DFT results

Formula & Symmetry & Case & Theory & Remark & Result & observed \\
\hline
orthorhombic HfZrV6Ge4 & Amm2, no. 38 & - & HISS & - & density of electronic states g(E) within roughly 0.4 eV on either side of the Fermi level 0.275 states/eV per atom & - \\
orthorhombic PbSnS2 & Amm2, no. 38 & +0.5% biaxial strain parallel to (001) & DFT-LDA & - & theoretical band gap Eg 0.48 eV & unstrained PbSnS2 (Pnma): optical gap 1.05 eV \\
triclinic CuS2C2O6F6 & P-1, no. 2 & -1.5% strain along the [010] axis, no transverse cell relaxation & SevenNet-0+D3(BJ) (machine-learned potential) & - & energy relative to the unstrained structure 0.281 meV atom⁻¹; longitudinal stress in uniaxial tension (+) or compression (−) -0.488 GPa & - \\
cubic Pt7Ag & Fm-3m, no. 225 & - & DFT (r2SCAN) & - & ρ_calc 19.82 g cm⁻³; average nearest-neighbor distance 2.794 Å; lattice parameter a 7.904 Å; average Pt-site bond length (12 nearest neighbors) 2.794 Å & - \\
Sc4TaTiCo6 & I4/mmm & - & DFT (r2SCAN) & doubtful & cell volume per atom 15.0 Å^3/atom & - \\
tetragonal SrSnO3 & - & - & DFT (r2SCAN) & - & onset of the high-absorption region (α ≥ 10/μm) 4.128 eV; optical reflectance for 589 nm light 11.41 %; real part of the complex refractive index at 589 nm 2.020; extinction coefficient κ (λ = 589 nm) 0.000; real part of the complex refractive index at 193 nm 2.302; extinction coefficient κ (λ = 193 nm) 0.332 & - \\
orthorhombic KCO2H & Cmcm, no. 63 & +1% biaxial strain parallel to (100) & DFT (PBEsol) & - & cell volume per atom 13.8 Å^3/atom & - \\
Ru2FeAl & Fm-3m & spins tetrahedral & DFT (r2SCAN) & - & largest local magnetic moment (spin contribution) 3.053 μB & - \\